Simulation summary

r2SCAN-D4/SMD//B3LYP-D4 predicts that the aqueous cleavage of the Si-N bond of Si(NHSiH3)(OH)2-NHSiH3 (a cluster model of silicon nitride) by the HO2⁻ anion with its O-O bond intact (associative pathway, 3 additional explicit waters, etchant concentration 1 mol/L) (remark: this method missed its lab check) has a ΔG(separated reactants → product complex) at 25 °C of -31.5 kJ mol⁻¹.